Computed values

At the HSE06 level, neutral Ga(S) in a sheet of GaS (supercell size: 36 atoms) (remark: doubtful) shows an ionization potential of 5.25 eV.

According to PBEsol+D3(BJ), the (100) AlInO3 surface in C2/m, no. 12 (12.8 Å thick layer) has an ionization potential of 6.70 eV.

According to rev-vdW-DF2, a 2D sheet of GeSb2Te4 in R3m, no. 160 (layer number N = 1) (remark: doubtful) has an ionization potential of 5.32 eV.

According to HSE06@PBE, a (10-10) film of ZnTe (about 7 Å thick, with Se for the outermost Te) has an ionization potential of 6.25 eV.